When the gas-phase oxygen transfer IrCl3 + N2O → IrOCl3 + N2 is calculated with r2SCAN-D4//ωB97X-D3(BJ) (remark: the same calculation in ωB97M-V missed its lab check on activation energies; strong spin-orbit coupling is left out; a far lower saddle may exist), the ΔH‡(298 K) relative to separated reactants on the triplet surface is 13.0 kJ mol⁻¹.